Calculated properties

crystal  symmetry  method  volume [Å³/atom]
orthorhombic K3Ga2N3  Cmcm  r²SCAN  23